First-principles data

| formula | system | functional | remark | result |
|---|---|---|---|---|
| Ga-O bond cleavage by HCl in aqueous solution in Ga(OH)₂(H₂O)-OZn(OH)(H₂O)₂ (a cluster model for In, Ga, Zn or Sn oxides such as IGZO or ITO) | with 3 extra explicit solvent waters and 1 molar etchant (already assembled), an alternative to the lowest-lying pathway found, new ligand first attaches to the metal center | PBE0-D3(BJ)/SMD//B3LYP-D4 | this method missed its lab check; the metal has fewer neighbors than in many solids, so may react far more easily than its film; the metal may hold too few waters; ωB97M-V's barriers on metals are below measured ones; forms with a further bridge, which can be much lower, were left out | Gibbs free energy barrier at 25 °C (largest rise from the reactants or any preceding minimum) 51.2 kJ/mol |
| wet-etch step in which aqueous HF₂⁻ breaks the Ge-O bond of the GeO₂ cluster model Ge(OH)₃-OGe(OH)₃ | 1 extra explicit H2O, 1 M etchant, associative mechanism | PBE0-D3(BJ)/SMD//B3LYP-D4 | this method missed its lab check; with so few waters the barrier may be far off | Gibbs free energy barrier at 25 °C (largest rise from the reactants or any preceding minimum) 27.5 kJ/mol; base-10 logarithm of the per-bond Eyring rate in s⁻¹ at 25 °C and an etchant concentration of 1 mol L⁻¹ 8.0 |